Simulation summary

formula	space group	functional	result
Ca5Sn3	P63/mcm	DFT-r2SCAN	distance between the nearest calcium and tin atoms 3.20 angstrom
Cr2RhWO8	Cmmm	r2SCAN+U	distance between the nearest chromium and oxygen atoms 1.92 angstrom; distance between the nearest tungsten and oxygen atoms 1.92 angstrom; distance between the nearest rhodium and oxygen atoms 1.95 angstrom
Y3ScS6	Pnnm	DFT-r2SCAN	distance between the nearest scandium and sulfur atoms 2.47 angstrom; distance between the nearest yttrium and sulfur atoms 2.71 angstrom
RbNa3Cu2P2	Pm	DFT-r2SCAN	distance between the nearest copper and phosphorus atoms 2.22 angstrom; distance between the nearest sodium and phosphorus atoms 2.98 angstrom; smallest sodium–sodium separation d_min 3.06 angstrom; distance between the nearest rubidium and sodium atoms 3.23 angstrom
La4SnAsTe2	P2/m	r2SCAN+rVV10	distance between the nearest lanthanum and arsenic atoms 3.11 angstrom; distance between the nearest lanthanum and tin atoms 3.16 angstrom; distance between the nearest lanthanum and tellurium atoms 3.26 angstrom
CsRuIrAs2	I-4m2	DFT-r2SCAN	distance between the nearest iridium and arsenic atoms 2.43 angstrom; distance between the nearest ruthenium and arsenic atoms 2.43 angstrom; distance between the nearest cesium and arsenic atoms 3.72 angstrom
La2RhCu4Ga3	P-4m2	DFT-r2SCAN	distance between the nearest copper and gallium atoms 2.44 angstrom; distance between the nearest rhodium and copper atoms 2.52 angstrom; distance between the nearest lanthanum and copper atoms 3.16 angstrom
V6CoRh	Pm-3	DFT-r2SCAN	smallest vanadium–vanadium separation d_min 2.30 angstrom; distance between the nearest vanadium and cobalt atoms 2.61 angstrom; distance between the nearest vanadium and rhodium atoms 2.63 angstrom
Cu5Si2Se7	C2	DFT-r2SCAN	distance between the nearest silicon and selenium atoms 2.29 angstrom; distance between the nearest copper and selenium atoms 2.38 angstrom
MgScZrS4	Imma	DFT-r2SCAN	distance between the nearest magnesium and sulfur atoms 2.42 angstrom; distance between the nearest scandium and sulfur atoms 2.59 angstrom; distance between the nearest zirconium and sulfur atoms 2.59 angstrom
Ta5Rh	P4/mmm	DFT-r2SCAN	distance between the nearest tantalum and rhodium atoms 2.79 angstrom; smallest tantalum–tantalum separation d_min 2.83 angstrom
TaRhB	Cmcm	DFT-r2SCAN	smallest boron–boron separation d_min 1.79 angstrom; distance between the nearest rhodium and boron atoms 2.28 angstrom; distance between the nearest tantalum and boron atoms 2.43 angstrom
Mg3PdCu2In3	P-62m	DFT-r2SCAN	distance between the nearest magnesium and palladium atoms 2.67 angstrom; distance between the nearest magnesium and copper atoms 2.79 angstrom; distance between the nearest copper and indium atoms 2.89 angstrom
CaMg5Ni2	Immm	DFT-r2SCAN	distance between the nearest magnesium and nickel atoms 2.53 angstrom; distance between the nearest calcium and nickel atoms 3.19 angstrom
Mg3ZrPd12	P4/mmm	DFT-r2SCAN	distance between the nearest magnesium and palladium atoms 2.77 angstrom; smallest palladium–palladium separation d_min 2.77 angstrom; distance between the nearest zirconium and palladium atoms 2.80 angstrom
Ca2Y5Fe2	Cmce	DFT-r2SCAN	smallest iron–iron separation d_min 2.24 angstrom; distance between the nearest yttrium and iron atoms 3.00 angstrom; smallest calcium–calcium separation d_min 3.75 angstrom
L12 NbZn3	Pm-3m	DFT-r2SCAN	distance between the nearest niobium and zinc atoms 2.76 angstrom
Zr2NiSn	P21/m	DFT-r2SCAN	distance between the nearest nickel and tin atoms 2.62 angstrom; distance between the nearest zirconium and nickel atoms 2.66 angstrom
RaCuCmO2(BO3)	P4bm	DFT-r2SCAN	distance between the nearest boron and oxygen atoms 1.38 angstrom; distance between the nearest copper and oxygen atoms 1.94 angstrom; shortest Cm–O bond length 2.47 angstrom; distance between the nearest radium and oxygen atoms 2.82 angstrom
Fe6ZnGe6	P6/mmm	DFT-r2SCAN	distance between the nearest iron and germanium atoms 2.49 angstrom; distance between the nearest zinc and germanium atoms 2.64 angstrom
La2CuAg3	Pmm2	DFT-r2SCAN	distance between the nearest copper and silver atoms 2.63 angstrom; smallest silver–silver separation d_min 2.75 angstrom; distance between the nearest lanthanum and silver atoms 3.18 angstrom; distance between the nearest lanthanum and copper atoms 3.20 angstrom
ScZr2Ru	Immm	DFT-r2SCAN	distance between the nearest zirconium and ruthenium atoms 2.67 angstrom; distance between the nearest scandium and ruthenium atoms 2.98 angstrom
YbRh3C	Pm-3m	DFT-r2SCAN	distance between the nearest rhodium and carbon atoms 2.07 angstrom; distance between the nearest ytterbium and rhodium atoms 2.92 angstrom
ZrGeF6	Fm-3m	DFT-r2SCAN	distance between the nearest zirconium and fluorine atoms 2.02 angstrom; distance between the nearest germanium and fluorine atoms 2.24 angstrom